Calculations on TlBa2BiO6 [P21/c] with r²SCAN yield a density of 8.20 g/cc, an energy relative to the most stable decomposition products of -24 meV per atom and a cohesive energy E_c of 4.41 eV/atom.
Calculations on monoclinic Be4CdTe5 [P2_1] with r²SCAN+rVV10 yield a density of 5.35 g/cc, an energy relative to the most stable decomposition products of 24 meV per atom and a cohesive energy E_c of 3.39 eV/atom.
With r²SCAN+rVV10, we obtain for tetragonal Pr8O7Br8 [P-4m2] a density of 6.33 g/cc and an energy relative to the most stable decomposition products of 0 meV per atom.
With r²SCAN+rVV10, we obtain for rhombohedral RaCs2O2 [R-3m] a density of 6.10 g/cc, an energy relative to the most stable decomposition products of 5 meV per atom and a cohesive energy E_c of 3.54 eV/atom.
With r²SCAN, we obtain for hexagonal Ta3K2S6 [P6_3/mcm] a density of 5.71 g/cc, an energy relative to the most stable decomposition products of 16 meV per atom, a cohesive energy E_c of 5.34 eV/atom and a DOS(E_F) of 0.30 per eV per atom.
Calculations on tetragonal Rh2LiSi2 [P4/mbm] with r²SCAN yield a density of 6.68 g/cc, an energy relative to the most stable decomposition products of 2 meV per atom, a cohesive energy E_c of 5.14 eV/atom and a DOS(E_F) of 0.21 per eV per atom.
With r²SCAN, we obtain for K2LiVO4 [Cmc21] a density of 2.69 g/cc, an energy relative to the most stable decomposition products of 10 meV per atom and a cohesive energy E_c of 4.85 eV/atom.
Calculations on tetragonal GaTi4Ge3Sb3Te [P-4m2] with r²SCAN yield a density of 6.89 g/cc, an energy relative to the most stable decomposition products of 63 meV per atom, a cohesive energy E_c of 4.06 eV/atom and a DOS(E_F) of 0.46 per eV per atom.
With r²SCAN+rVV10, we obtain for trigonal Sc3Cs3Te2Se4 [P-3m1] a density of 4.94 g/cc, an energy relative to the most stable decomposition products of 20 meV per atom and a cohesive energy E_c of 4.27 eV/atom.
Calculations on K3TbBr6 [P21/c] with r²SCAN+rVV10 yield a density of 3.62 g/cc and an energy relative to the most stable decomposition products of 19 meV per atom.
Calculations on orthorhombic La2Si3 [Imm2] with r²SCAN yield a density of 4.76 g/cc, an energy relative to the most stable decomposition products of 63 meV per atom, a cohesive energy E_c of 5.08 eV/atom and a DOS(E_F) of 0.32 per eV per atom.
With r²SCAN, we obtain for trigonal Mg2BaI6 [P-31m] a density of 4.22 g/cc and a cohesive energy E_c of 2.91 eV/atom.